rhombohedral Al$_2$Te$_4$Zr [R3m], (0001) facet
functional: r2SCAN+rVV10
ionization energy: 3.2 eV

cubic perovskite O$_3$PaRb, (100) facet
functional: r2SCAN+rVV10
ionization energy: 4.2 eV

rhombohedral Br$_6$Ca$_2$Sn [R$\bar{3}$m], (0001) facet
functional: r2SCAN+rVV10
ionization energy: 6.5 eV

orthorhombic CuMg$_4$O$_5$ [Pnnm], (510) facet
functional: r2SCAN+U
ionization energy: 4.8 eV

orthorhombic Ag$_3$PSe$_4$ [Pmn2$_1$], (010) facet
functional: r2SCAN meta-GGA
ionization energy: 5.3 eV

orthorhombic As$_4$Cu$_6$Li$_2$Mg$_2$Na$_2$S$_{13}$ [I222], (100) facet
functional: r2SCAN meta-GGA
ionization energy: 5.1 eV

La2Ti3O9 [P-3c1], (10-10) surface
functional: r2SCAN meta-GGA
ionization energy: 6.7 eV

trigonal GaGe$_2$Te [P$\bar{3}$m1], (0001) facet
functional: r2SCAN+rVV10
ionization energy: 5.0 eV

trigonal O$_2$SeY$_2$ [P$\bar{3}$m1], (01$\bar{1}$1) facet
functional: r2SCAN meta-GGA
ionization energy: 4.9 eV

tetragonal CdK$_2$O$_4$Sn [I$\bar{4}$], (100) facet
functional: r2SCAN meta-GGA
ionization energy: 5.9 eV

trigonal I$_2$Mg$_2$S [P$\bar{3}$m1], (0001) facet
functional: r2SCAN+rVV10
ionization energy: 6.3 eV

tetragonal Ca$_3$CdSe$_4$ [I4/mmm], (100) facet
functional: r2SCAN+rVV10
ionization energy: 5.1 eV